Simulation summary

1. monoclinic H2SeCl2O4 in Cm, no. 8: r2SCAN+D4 theoretical least direct gap 3.24 eV